DFT results

1. Bi2MgTiO6 (P21/c): r2SCAN formation energy -2.23 eV/atom
2. Tb(SH)S (No. 11): r2SCAN density 4.81 g/cm³, energy above competing phases -1 meV/atom